First-principles data

Within r²SCAN with semicore states, an O atom (bonded to 1 In and 2 Ga at 1.84 to 2.11 Å) (the lower in coupling of 2 such) in amorphous InGaZnO4 of low density (4.75 g/cm³) (defect-free, quenched sample 5) (remark: such values missed their lab check; a learned potential made the glass) is found to have a ¹⁷O quadrupole coupling constant (C_Q) of 5.09 MHz.